Computed values

With r2SCAN, we obtain for boron incorporated in the film on the silicon site surrounded by 1 nickel and 3 silicon atoms (site 1) in sample 3 of silicon contacted with amorphous Ni<sub>0.50</sub>Si<sub>0.50</sub> a volume added by the dopant of -8.45 Å³, an energy left once the dopant is taken out of 0.00090 eV and a volume change left once the dopant is taken out, in size of 0.040 Å³.
With r2SCAN, we obtain for Sb for Si in the film (site 9, with 6 Ti and 3 Si as neighbours) at a contact of amorphous Ti0.50Si0.50 on Si, sample 1 a volume added by the dopant of 8.47 Å³, an energy left once the dopant is taken out of 0.00032 eV and a volume change left once the dopant is taken out, in size of 0.011 Å³.
Calculations on B for Si in plane 2 (site 1, with 2 Ge and 2 Si as neighbours) at a contact of amorphous Ti0.33(Si,Ge)0.67 on Si0.5Ge0.5, sample 2 with r2SCAN yield a volume added by the dopant of -10.7 Å³, an energy left once the dopant is taken out of -0.0010 eV and a volume change left once the dopant is taken out, in size of 0.18 Å³.
With r2SCAN, we obtain for the arsenic impurity occupying silicon site 1 in plane 3, surrounded by 4 Si, at an amorphous Ti<sub>0.33</sub>Si<sub>0.67</sub> contact on silicon (sample 3) a volume added by the dopant of 1.01 Å³, an energy left once the dopant is taken out of 0.00089 eV and a volume change left once the dopant is taken out, in size of 0.16 Å³.
With r2SCAN, we obtain for a substitutional sulfur impurity at the amorphous-Ti<sub>0.50</sub>Si<sub>0.50</sub>-on-Si contact (sample 11, atomic plane 2, Si site 1, first shell of 1 Ti and 4 Si) a volume added by the dopant of 6.16 Å³, an energy left once the dopant is taken out of 0.00089 eV and a volume change left once the dopant is taken out, in size of 0.064 Å³.
With r2SCAN, we obtain for a substitutional antimony impurity at the amorphous-Pt<sub>0.50</sub>Si<sub>0.50</sub>-on-Si contact (sample 2, atomic plane 1, Si site 1, first shell of 2 Pt and 2 Si) a volume added by the dopant of 11.5 Å³, an energy left once the dopant is taken out of 0.0025 eV and a volume change left once the dopant is taken out, in size of 0.16 Å³.
Calculations on the S impurity occupying Si site 2 in layer 3 of an amorphous Ti<sub>0.50</sub>(Si,Ge)0.50 contact to Si<sub>0.5</sub>Ge<sub>0.5</sub> (3 Ge and 1 Si neighbors, wide sample 3) with r2SCAN yield a volume added by the dopant of 1.56 Å³, an energy left once the dopant is taken out of 0.0016 eV and a volume change left once the dopant is taken out, in size of 0.055 Å³.
With r2SCAN, we obtain for Al for Si in plane 1 (site 5, with 2 Ti and 3 Si as neighbours) at a contact of amorphous Ti0.50Si0.50 on Si, wide sample 9 a volume added by the dopant of 5.82 Å³, an energy left once the dopant is taken out of 0.0016 eV and a volume change left once the dopant is taken out, in size of 0.50 Å³.
Calculations on an amorphous Ti<sub>0.50</sub>Si<sub>0.50</sub> contact on Si (wide sample 7) with P in place of the Si atom at site 23 in the film (adjacent to 7 Ti and 2 Si) with r2SCAN yield a volume added by the dopant of 0.153 Å³, an energy left once the dopant is taken out of 0.00092 eV and a volume change left once the dopant is taken out, in size of 0.15 Å³.
With r2SCAN, we obtain for the phosphorus impurity occupying germanium site 3 in plane 5, surrounded by 3 Ge and 1 Si, at an amorphous Ti<sub>0.50</sub>(Si,Ge)0.50 contact on Si<sub>0.5</sub>Ge<sub>0.5</sub> (sample 9) a volume added by the dopant of 0.692 Å³, an energy left once the dopant is taken out of 0.00047 eV and a volume change left once the dopant is taken out, in size of 0.84 Å³.
With r2SCAN, we obtain for the antimony impurity occupying silicon site 4 in plane 3, surrounded by 4 Si, at an amorphous Mo<sub>0.33</sub>Si<sub>0.67</sub> contact on silicon (sample 2) a volume added by the dopant of 8.64 Å³, an energy left once the dopant is taken out of 0.022 eV and a volume change left once the dopant is taken out, in size of 0.79 Å³.
With r2SCAN, we obtain for Si-site Ga at the junction of amorphous Ti<sub>0.50</sub>(Si,Ge)0.50 with Si<sub>0.5</sub>Ge<sub>0.5</sub> (sample no. 14, layer 4, site no. 1, local environment: 2 Ge, 2 Si) a volume added by the dopant of 1.12 Å³, an energy left once the dopant is taken out of 0.00082 eV and a volume change left once the dopant is taken out, in size of 0.20 Å³.